{"compound": "SrMgPd5P2", "space_group": "P4/mmm", "system": "As-on-P substitution (As(P)), 1 out of 8", "method": "AM05", "remark": "doubtful: it includes the strain energy of another functional's geometry", "substitution energy E_sub [eV]": 0.61}
{"compound": "Y3RhPd2In2Sn", "space_group": "Cm", "system": "neutral Rh-on-Pd antisite defect (Rh(Pd)), 27-atom simulation cell", "method": "r²SCAN", "electronic density of states near the Fermi level (within about 0.4 eV) [states/eV per atom]": 0.615}
{"compound": "LaZnAl(110)", "space_group": "Pnma", "system": "d_slab = 7.9 Å", "method": "r²SCAN", "average distance from each atom to its closest neighbor [Å]": 2.727, "film thickness measured between the outermost atomic centers [Å]": 6.878, "shortest interatomic distance [Å]": 2.492}
{"compound": "HfZr2", "space_group": "P-62m", "system": "Ta-on-Zr substitution (Ta(Zr)) (next to 6 Hf and 6 Zr), with 6.25% tantalum", "method": "r²SCAN", "electronic density of states near the Fermi level (within about 0.4 eV) [states/eV per atom]": 1.043}
{"compound": "Ca4Ag2AuBi", "space_group": "R-3m", "method": "HISS", "calculated electronic band gap [eV]": 0.00}
{"compound": "AgAlSe2 (silver aluminium diselenide)", "space_group": "P-4m2", "system": "neutral Se monovacancy (V(Se)), vs. pure elements, 32 atoms/cell", "method": "SCAN+rVV10", "remark": "doubtful: it includes the strain energy of another functional's geometry", "defect formation energy [eV]": 2.51}
{"compound": "LaZn4(100)", "space_group": "Cmcm", "system": "d_slab = 6.2 Å", "method": "MACE-MPA-0 (machine-learned potential)", "surface formation energy [J/m^2]": 1.02}
{"compound": "SnSi3CGe3", "space_group": "Pmm2", "method": "r²SCAN", "a [Å]": 3.760, "b lattice parameter [Å]": 7.711, "c-axis lattice parameter [Å]": 5.349}
{"compound": "TiTeSe4O12", "space_group": "P-1", "method": "HSE", "calculated electronic band gap [eV]": 3.03}
{"compound": "Y2Ag2S2TeSe", "space_group": "P1", "method": "DFT-LDA", "harmonic mean of the directional hole effective masses [m0]": 0.434}
{"compound": "Zr2Ag2InSn3", "space_group": "Fmmm", "method": "r²SCAN+rVV10", "mean atomic volume [Å³/atom]": 20.9}
{"compound": "CrP (chromium(III) phosphide)", "system": "(100) thin film, thickness ≈ 9 Å, Mo substituted for the outermost Cr", "method": "GGA-PBEsol", "electronic density of states near the Fermi level (within about 0.2 eV) [states/eV per atom]": 0.909}